Simulation summary

PBE+D3(BJ) gives WMoSSe3 (P3m1) (ε_[11-20] = +2%, uniaxial) an average strain perpendicular to the loading direction of -0.365 %.

rVV10 gives 2H-tungsten ditelluride (ε_[1-100] = +1.5%, uniaxial) an average strain perpendicular to the loading direction of -0.307 %.

PBEsol predicts that Li2TaNbO6 (R-3) (ε_[11-20] = -3%, uniaxial) has an average strain perpendicular to the loading direction of 0.683 %.

PBEsol gives Na2Nb3S6 (R32) (-1% uniaxial strain along [0001]) an average strain perpendicular to the loading direction of 0.155 %.

PBEsol predicts that NaZnP (P4/nmm) (ε_[001] = -3%, uniaxial) has an average strain perpendicular to the loading direction of 0.625 %.

PBE+D3(BJ) predicts that SnReS2Se2 (P3m1) (-2% uniaxial strain along [11-20]) has an average strain perpendicular to the loading direction of 0.829 %.

PBEsol gives Mn4Te3Se (R-3m) (ε_[0001] = -0.75%, uniaxial) an average strain perpendicular to the loading direction of 0.243 %.

r2SCAN+D3(BJ) gives Sb2SeTe2 (R3m) (+2% uniaxial strain along [11-20]) an average strain perpendicular to the loading direction of -0.683 %.

PBEsol predicts that MnFe2Pt4Ni5 (P4mm) (ε_[001] = -1.5%, uniaxial) has an average strain perpendicular to the loading direction of 0.539 %.

PBE gives PdAuSn2 (P-3m1) (ε_[0001] = +0.75%, uniaxial) an average strain perpendicular to the loading direction of -0.248 %.

PBEsol gives Fe8PtNi3 (P-3m1) (ε_[0001] = +1.5%, uniaxial) an average strain perpendicular to the loading direction of -0.368 %.

PBE predicts that TiSi2TaC4 (P3m1) (ε_[0001] = +3%, uniaxial) has an average strain perpendicular to the loading direction of -0.681 %.